Computed values

Formula; Space group; Case; Functional; Remark; Result
TiNiSi₂; #129; -; PET-OMat-S (machine-learned potential); -; softest optical mode frequency at q = 0 (negative if unstable) 149.7 cm⁻¹
V2In; I4/mmm; (110) surface, 4.5 Å film; LDA; doubtful: it includes the strain energy of another functional's geometry; surface energy per unit area 1.9 J/m^2
UCuGe; #187; -; LDA+SOC; -; magnetization M 0.5 μB per atom
SrMgCu10; Pmmm; neutral Cu vacancy (site 5 of 5), 24-atom cell; r2SCAN; -; "mean radial displacement of the defect's first coordination shell (positive outward) -0.005 Å; maximum host-atom displacement 0.160 Å"
Sc₄GaC₂Bi; #187; point defect V_Sc× (site 1 of 2), 32-atom supercell, referenced to the pure elements; MACE-MPA-0 (machine-learned potential); -; defect formation energy 3.8 eV
Ru₃RhAl₄; #123; point defect Cd_Al (next to 4 Rh and 4 Ru), 1 out of 16; SevenNet-0 (machine-learned potential); -; substitutional energy 2.6 eV
Au₃Zn₂Cu₆; #12; -; PET-OMat-S (machine-learned potential); -; "polycrystalline shear wave velocity 1.575 km s⁻¹; ΘD (elastic) 220.1 K"
HfSbTe; #12; point defect V_Te×, supercell size: 30 atoms; HSE06; -; DOS near EF (about ±0.4 eV) 0.172 states/eV per atom
Pb7Se5Te2; C2/m; neutral Pb vacancy (site 4 of 4), 42-atom cell, from the pure elements; HSE06; doubtful: it includes the strain energy of another functional's geometry; defect formation energy 2.4 eV
Ta₂WO₆; #136; (001) slab, 4.2 Å thick film; PBEsol; -; surface energy per unit area 2.0 J/m^2
CrMnAl2; -; (110) film, about 10 Å thick; r2SCAN; -; DOS near EF (about ±0.2 eV) 0.629 states/eV per atom
Cr₅MnSi₂; #115; -; optB88-vdW; -; DOS near EF (about ±0.4 eV) 0.792 states/eV per atom
IrRhAl₄; -; (010)-oriented film, thickness ≈ 7 Å, indices referred to the ordered cell, Ni substituted for the outermost Al; HSE06; -; magnetization M 0.4 μB per atom
Ru3CuAl4; P4/mmm; -; r²SCAN+D3(BJ)-ATM; -; DOS near EF (about ±0.4 eV) 0.374 states/eV per atom
Pb₄CdTe₅; #12; (100) slab, 7.7 Å thick film; HISS; -; calculated E_gap 1.0 eV
Ru₂Co₃; -; (100)-oriented film, parent-cubic {211} orientation, thickness of about 11 Å, with replacement of the outermost ruthenium by copper; r2SCAN; -; magnetization M 1.3 μB per atom
Ba₄AsSe₂Cl; #10; point defect S_As, 1 out of 4; r2SCAN; -; "lattice parameter a 8.056 Å; b-axis lattice constant 4.688 Å; c-axis lattice parameter 8.078 Å; average distance from the dopant site to its 6 nearest neighbors 3.272 Å; volumetric strain based on volume per atom -1.565 %"
KTl₂TaSe₄; #121; -; MACE-MPA-0 (machine-learned potential); -; bulk modulus K 19 GPa
Sc5Al3; I4/mmm; (100) surface, 6.5 Å film; PBEsol; -; DOS near EF (about ±0.2 eV) 1.486 states/eV per atom
BaH₂O₇Br₂; #15; -; PBE0; -; "calculated max. energy gap near EF 6.792 eV; calculated HOMO-LUMO energy gap ΔEHL 6.792 eV"
MgAu₈Al₂; #2; -; r²SCAN-L; -; DOS near EF (about ±0.4 eV) 0.241 states/eV per atom
TlF; #57; free-standing 2D crystal, number of layers: 2; rev-vdW-DF2; -; calculated E_gap 3.3 eV
MgY₂Te₄; #12; (010) slab, 4.3 Å thick film; LDA; -; electron affinity (EA) 4.0 eV
HfTaSi; P4/nmm; (100) surface, 5.7 Å film; HISS; -; DOS near EF (about ±0.2 eV) 0.606 states/eV per atom
NiAs-type ScTe; -; point defect In_Sc, 1 out of 18; PBEsol; -; DOS near EF (about ±0.4 eV) 0.753 states/eV per atom
TaNi; #129; -; TM; doubtful: it includes the strain energy of another functional's geometry; ΔEf -0.2 eV atom⁻¹
CaMgAu₂; #166; -; PET-OMAD-S (machine-learned potential); without LO-TO splitting; highest optical phonon frequency at Γ 260 cm⁻¹
HfPd6Al; P4/mmm; Ta substituting for Hf, 1 in 4; PET-MAD-S 1.6 (machine-learned potential); -; substitutional energy 1.4 eV
Mn₂CoIn; #216; point defect V_Mn× (next to 4 Co and 4 Mn), supercell size: 32 atoms; PBEsol; doubtful; "DOS near EF (about ±0.4 eV) 0.741 states/eV per atom; spin polarization P close to the Fermi level 18.54 %; net spin magnetisation per cell 8.889 Bohr magnetons; maximum spin magnetic moment on a single atom 3.128 Bohr magnetons"
Pd3Cu3Sn2; Pmm2; neutral Pd vacancy (site 2 of 2), 32-atom cell, from the pure elements; r²SCAN+SOC; doubtful: it includes the strain energy of another functional's geometry; defect formation energy 1.0 eV
AlSe; P63mc; sheet, 1 layer; r2SCAN; -; electron affinity (EA) 3.7 eV
La₃Pt₂Cu₄; -; (001)-oriented film, thickness ≈ 8 Å, indexed as {10-11} in the underlying hexagonal cell, Au substituted for the outermost Cu; vdW-DF; -; DOS near EF (about ±0.2 eV) 0.561 states/eV per atom